We ran DFT (PBEsol) on the (010) surface of monoclinic HfO2 in P21/c (10.3 Å film) and found that its surface energy per unit area is 2.7 J/m^2. When the (010) surface of PtGe2 in Pnnm (12.4 Å film) is calculated with DFT (PBE), the surface energy per unit area is 1.1 J/m^2.